Calculated properties

| Formula | Space group | Functional | Remark | E_mix (ref. KBi₂ and RbBi₂, both Fd3̄m) [meV/atom] |
|---|---|---|---|---|
| RbKBi4 | I-4m2 | r²SCAN+D3(BJ) | doubtful: it includes the strain energy of another functional's geometry | 1.770 |